First-principles data

When an O atom (neighbours Zn at 2.02 Å (which has 4 O), In at 2.11 Å (5 O), In at 2.12 Å (5 O), In at 2.27 Å (5 O); 2.54 Å from the defect) at an O vacancy (charge +2; the missing O was bonded to 3 In; nearest metals In at 2.1 Å, In at 2.2 Å, In at 2.2 Å, Zn at 3.0 Å and In at 3.2 Å) in amorphous InGaZnO4 is calculated with r²SCAN with half a core hole (remark: such values missed their lab check; a learned potential made the glass), the O K-edge NEXAFS onset shift referenced to the same atom without the defect is -0.61 eV and the O K-edge XANES centroid shift (same atom, with defect minus without) is -0.45 eV.